DFT results

HSE06 on r2SCAN geometries run on amorphous indium zinc oxide with an atomic In:Zn ratio of 1:2, O atom (neighbours Zn at 1.95 Å (which has 4 O), Zn at 2.00 Å (4 O), In at 2.20 Å (4 O), In at 2.23 Å (6 O); 3.61 Å from the defect) at an O vacancy (charge +1; the missing O was bonded to 2 In and 2 Zn; nearest metals In at 1.8 Å, Zn at 2.0 Å, In at 2.6 Å, Zn at 3.0 Å and Zn at 3.0 Å) (remark: not checked against measurements; a learned potential made the glass; this form is never the stable one in HSE06) finished: isotropic ¹⁷O hyperfine coupling = -37.7 MHz, principal ¹⁷O hyperfine value (smallest in size) = -24.0 MHz, principal ¹⁷O hyperfine value (middle in size) = -24.2 MHz, principal ¹⁷O hyperfine value (largest in size) = -64.8 MHz
LAK on r2SCAN geometries run on low-density a-InGaZnO4 model with ρ = 5.53 g·cm⁻³, O atom (neighbours Zn at 1.87 Å (which has 4 O), In at 2.05 Å (4 O), In at 2.10 Å (3 O); 2.97 Å from the defect) at an O vacancy holding one H (charge 0; as H on metal; the missing O was bonded to 1 In, 1 Ga and 2 Zn; nearest metals Ga at 1.9 Å, Zn at 2.0 Å, In at 2.2 Å, Zn at 2.7 Å and Ga at 3.5 Å) (remark: not checked against measurements; a learned potential made the glass; it may ionize in a larger cell; this form is never the stable one in HSE06) finished: isotropic ¹⁷O hyperfine coupling = -59.1 MHz, principal ¹⁷O hyperfine value (smallest in size) = -49.5 MHz, principal ¹⁷O hyperfine value (middle in size) = -50.2 MHz, principal ¹⁷O hyperfine value (largest in size) = -77.4 MHz
DFT-r2SCAN run on amorphous InGaZnO_x (In/Ga/Zn molar ratio 1/3/6), O atom (neighbours Ga at 1.83 Å (which has 4 O), Zn at 1.93 Å (3 O), In at 2.07 Å (5 O); 3.49 Å from the defect) at an O vacancy holding one H (charge 0; as H on metal; the missing O was bonded to 1 In, 1 Ga and 2 Zn; nearest metals Zn at 1.7 Å, Zn at 1.9 Å, Ga at 2.2 Å, In at 2.3 Å and Zn at 2.8 Å) (remark: not checked against measurements; a learned potential made the glass; it may ionize in a larger cell; this form is never the stable one in HSE06) finished: isotropic ¹⁷O hyperfine coupling = -27.7 MHz, principal ¹⁷O hyperfine value (smallest in size) = -21.4 MHz, principal ¹⁷O hyperfine value (middle in size) = -21.6 MHz, principal ¹⁷O hyperfine value (largest in size) = -40.0 MHz
DFT-r2SCAN run on amorphous In-Ga-Zn oxide (In:Ga:Zn = 2:1:2), O atom (neighbours Zn at 1.92 Å (which has 5 O), In at 2.01 Å (4 O), In at 2.02 Å (5 O); 3.02 Å from the defect) at an O vacancy (charge +1; the missing O was bonded to 2 In and 1 Zn; nearest metals In at 2.0 Å, In at 2.1 Å, Zn at 2.3 Å, Zn at 2.9 Å and Ga at 3.6 Å) (remark: not checked against measurements; a learned potential made the glass; it may ionize in a larger cell; this form is never the stable one in HSE06) finished: isotropic ¹⁷O hyperfine coupling = -39.4 MHz, principal ¹⁷O hyperfine value (smallest in size) = -32.6 MHz, principal ¹⁷O hyperfine value (middle in size) = -32.8 MHz, principal ¹⁷O hyperfine value (largest in size) = -52.8 MHz